Simulation summary

Measurements on Sn (γ) find a work function of 4.38 eV (outgassed surface, photoelectric threshold). With LDA, we obtain for body-centered tetragonal elemental tin (110) [I4/mmm, #139] (15.1 Å film) a vacuum work function of 4.31 eV.